r2SCAN+rVV10 run on Lu8B18O27Cl24 in R3 finished: shear modulus = 14 GPa, tensile modulus = 36 GPa
r2SCAN+rVV10 run on AuLiTe4 in P2/c finished: shear modulus = 14 GPa, tensile modulus = 35 GPa